DFT results

Nb₂NiSi₂ (201̄) surface [C2/m], NM calculation by r²SCAN => vacuum work function 4.51 eV
Cu₁₁Sr₃ [Immm] by r²SCAN+rVV10 => theoretical density 6.45 g cm⁻³, energy relative to the most stable decomposition products 42 meV/atom, cohesive energy Ec 3.66 eV atom⁻¹, Fermi-level density of states 0.33 per eV per atom
clinopyroxene CaZnGe2O6 [C2/c] by G0W0 with the Bethe-Salpeter equation (from r²SCAN) (remark: estimated for the indirect exciton, with the direct one at 5.11 eV) => theoretical optical band gap (G0W0-BSE) 4.93 eV
HfMn₂Se₆ [P3̄m1] by r²SCAN+rVV10 => bulk elastic modulus 36 GPa
cadmium tin diphosphide chalcopyrite, substitutional Na on the Cd site (Na(Cd)) by a hydrogen-like model (on r²SCAN's band mass) (remark: a hydrogen-like estimate) => distance of the deepest charge transition level from the closer band edge 0.03 eV, dopant acceptor ionization energy EA − EV 0.03 eV
FeSe₃Ta [P2₁/m] by r²SCAN+rVV10 => bulk elastic modulus 34 GPa
Al₃Ni₂Th [P6/mmm] by r²SCAN => modulus of elasticity in shear 84 GPa, modulus of elasticity 209 GPa
TaVC [P3m1], (0001) surface by r²SCAN => E_surf 2.88 J/m2